We ran Boltzmann equation in r2SCAN+U on FeMnO<sub>3</sub> (space group #73) (remark: without scattering by spins) and found that its lattice thermal conductivity anisotropy κ<sub>max</sub>/κ<sub>min</sub> at 300 K (r2SCAN+U, BTE) is 1.13, its lowest directional κ<sub>L</sub> at 300 K (r2SCAN+U, phonon BTE) is 7.94 W m-1 K-1 and its average κ<sub>lat</sub> (r2SCAN+U, 300 K) is 8.50 W m-1 K-1.
We ran HSE06 on antifluorite K<sub>2</sub>Te and found that its calculated lowest direct bandgap is 3.05 eV.
When the (100) Cu<sub>2</sub>SiS<sub>3</sub> surface (space group #36) is calculated with r2SCAN+rVV10, the ionization potential (IP) is 5.29 eV.
We ran HSE06 on CdYCsSe<sub>3</sub> (space group #63) (temperature: 300) and found that its lattice thermal conductivity along the c axis at 300 K (BTE, HSE06) is 0.89 W m-1 K-1.
We ran r2SCAN on Sr2Ca2As2O (space group I4/mmm) and found that its ε<sub>∞</sub> (r2SCAN) is 6.76.
We ran r2SCAN on ScGd<sub>3</sub>O<sub>6</sub> (space group #36) and found that its bulk modulus is 141 GPa.
We ran ensemble Monte Carlo (on r2SCAN's valleys corrected by HSE06) on Sr<sub>5</sub>P<sub>8</sub> (space group #12) and found that its MC-simulated electron mobility μ<sub>n</sub> along the applied field at T = 600 K is 14 cm²/Vs, its mean electron energy ⟨E⟩ (F = 100 kV/cm, T = 600 K) is 0.092 eV, its average electron velocity over the first 50 nm at 100 kV/cm and 600 K is 0.13 10⁷ cm/s and its 600 K electron drift velocity under an applied field of 100 kV/cm is 0.13 10⁷ cm/s.
When the (011) surface of ZrTi2Ni (space group Cmcm) (no spin) is calculated with r2SCAN, the γ<sub>surf</sub> is 2.14 J/m².
When Ho2O2S (space group P-3m1) is calculated with r2SCAN+rVV10, the mass density is 8.23 g cm⁻³ and the E<sub>compound</sub> − E<sub>competing</sub> phases is -118 meV per atom. In experiments on it, the density is 8.02 g/cm³ (X-ray).
We ran r2SCAN+rVV10 on PtOsSc<sub>2</sub> (space group #225) and found that its mass density is 11.82 g cm⁻³, its E<sub>compound</sub> − E<sub>competing</sub> phases is 42 meV per atom, its cohesive energy is 6.69 eV per atom and its Fermi-level density of states is 0.21 per eV per atom.
When Ni<sub>2</sub>Gd<sub>2</sub>Cl (space group #194) is calculated with HSE06, the calculated energy gap is 0.00 eV.
We ran Boltzmann equation in r2SCAN+rVV10, with Al's mass set to 69.7 on AlGaSb<sub>2</sub> (space group #115) (temperature: 300, mass of: Al, mass: 69.7) and found that its off-diagonal share of the phonon thermal conductivity at 300 K from r2SCAN Boltzmann transport with one atomic species assigned a different mass is 0.00 %, its four-phonon contribution to the total scattering rate of heat-carrying phonons at 300 K with one element's mass modified (BTE, r2SCAN) is 23.0 %, its phonon mean free path at 50% cumulative lattice thermal conductivity at 300 K (BTE, r2SCAN, one element's mass changed) is 637.5 nm, its a-axis lattice thermal conductivity κ<sub>lat</sub> at 300 K with mass substitution on one element (r2SCAN, phonon BTE) is 37.52 W m-1 K-1, its phonon thermal conductivity along the b axis at T = 300 K from r²SCAN Boltzmann transport calculations with the mass of one atomic species modified is 37.52 W m-1 K-1 and its κ<sub>L</sub> along c at 300 K (r2SCAN BTE, mass of one atomic species changed) is 36.86 W m-1 K-1.
When Cs<sub>2</sub>SiSe<sub>3</sub> (space group #12) is calculated with r2SCAN+rVV10, the elastic shear modulus is 7 GPa and the elastic modulus (E) is 19 GPa.
We ran DD-RSH-CAM with spin-orbit coupling on Au<sub>2</sub>BaSiSe<sub>4</sub> (space group #20) and found that its calculated DD-RSH-CAM E<sub>g</sub>(min. direct) − E<sub>g</sub>(fundamental) is 0.26 eV.
We ran HSE06 on Zn5SeS4 (space group I-4m2) and found that its net magnetic moment μ is 0.00 μ_B/atom.
We ran HSE06+D3 on HfSe2 (space group P-3m1) and found that its E<sub>form</sub> is -1.53 eV per atom.